Calculated properties

r2SCAN meta-GGA run on Cu5Au (Cmmm) finished: principal component of the electric field gradient at the gold site = -0.59 ×10²¹ V/m², asymmetry parameter η of the Au EFG tensor = 0.53, magnitude of e²qQ/h at the Au site = 7.80 MHz, highest NQR transition frequency for Au = 4.08 MHz
r2SCAN+rVV10 with HSE06 band edges run on LiGaO2(100) (β-NaFeO2 structure) with a TiN(001) overlayer finished: φBn = 0.94 eV
r2SCAN + spin-orbit coupling run on Rh2VAl (I4/mmm) finished: V orbital magnetic moment (spin quantization axis along c) = 0.012 μ_B
r2SCAN meta-GGA run on Hg2Tl6Sb (P-62m) finished: principal component of the electric field gradient at the mercury site = 7.26 ×10²¹ V/m², asymmetry parameter η of the Hg EFG tensor = 0.00, magnitude of e²qQ/h at the Hg site = 68.0 MHz, highest NQR transition frequency for Hg = 34.0 MHz
r2SCAN meta-GGA run on Cu2AgAu2 (P4/mbm) finished: principal component of the electric field gradient at the gold site = 13.8 ×10²¹ V/m², asymmetry parameter η of the Au EFG tensor = 0.99, magnitude of e²qQ/h at the Au site = 182 MHz, highest NQR transition frequency for Au = 105 MHz
r2SCAN with HSE06 band edges run on BaGeOF4 (Pbcm), Al_Ge, in the growth limit that most favours this defect (remark: further charges may be stable) finished: defect formation enthalpy with the Fermi energy at midgap = 0.57 eV
r2SCAN meta-GGA run on IrPd2Ga8 (C2/m), Mössbauer signal from 193Ir nuclei finished: quadrupole splitting ΔEQ of Ir = 0.66 mm/s, principal component of the electric field gradient at the iridium site = 3.98 ×10²¹ V/m², asymmetry parameter η of the Ir EFG tensor = 0.65
r2SCAN meta-GGA run on PtCuAu (I4mm) finished: principal component of the electric field gradient at the gold site = 0.73 ×10²¹ V/m², asymmetry parameter η of the Au EFG tensor = 0.00, magnitude of e²qQ/h at the Au site = 9.60 MHz, highest NQR transition frequency for Au = 4.80 MHz